DFT results

| Crystal | Space group | Case | Method | Remark | Result |
|---|---|---|---|---|---|
| MgSc2CSn | #123 | - | BLYP | - | B0 86 GPa |
| CH4N2Se | P4/nmm | at 1 GPa | HSE06+D3 | - | computed lowest direct bandgap 4.782 eV; directional harmonic mean hole mass ⟨1/mh*⟩⁻¹ 1.589 m₀ |
| Pd2CuGa | P4/mmm | -0.8% biaxial strain in the (001) plane | HISS | - | density of states N(E) averaged over approximately EF ± 0.2 eV 0.143 states/eV per atom; strain energy 1.087 meV/atom; average in-plane stress (tensile positive) -1.572 GPa |
| LiSc4Co2 | #166 | at the lattice parameters of LiSc4Ir2 | rVV10 | - | density of states N(E) averaged over approximately EF ± 0.2 eV 0.959 states/eV per atom |
| CrGeAl2 | #139 | [100], [001] shear strain component = +3.6% | MACE-MPA-0 (machine-learned potential) | - | strain energy 4.073 meV/atom; shear stress τ 2.553 GPa |
| V2CrMo | #123 | - | r2SCAN | - | density of states N(E) averaged over approximately EF ± 0.2 eV 0.868 states/eV per atom; Fermi-surface average of vF 5.009 10⁵ m/s |
| YTi2As3 | #139 | - | r2SCAN | - | theoretical density 5.724 g/cm³; mean nearest-neighbor separation 2.602 Å; unit-cell parameter a 3.848 Å; c lattice constant 16.04 Å; Ti-site bond length averaged over the 6 nearest neighbours 2.686 Å |
| Fe2Ni3Pd4 | #12 | - | PET-OMat-S (machine-learned potential) | without LO-TO splitting | maximum zone-center phonon frequency (no LO-TO splitting) 231 cm⁻¹ |